β-Ga2O3 (space group C2/m) doped with 3.2×10²¹ cm⁻³ Ta (8.33% substitution on the Ga sublattice), periodically repeated neutral dopants, site with 6 O neighbors, r2SCAN lattice constants of the pristine host, no SOC by LAK on r2SCAN geometries (remark: not checked against measurements; dopant states pin the Fermi level, so the carrier count is an estimate) => mean energy of the third-lowest majority-spin Ta d level in the conduction band (above the valence band edge) 5.47 eV, bottom of the third-lowest majority-spin Ta d level in the conduction band (above the valence band edge) 5.42 eV, top of the third-lowest majority-spin Ta d level in the conduction band (above the valence band edge) 5.62 eV, filling of the third-lowest majority-spin Ta d level in the conduction band 0.0 %, share on Ta of the third-lowest majority-spin Ta d level in the conduction band 73 %